DFT results

HSE run on platinum(IV) selenide(001) surface (Pbca), outermost layer Se, subsurface Pt, from the bulk band edges finished: electron affinity = 3.93 eV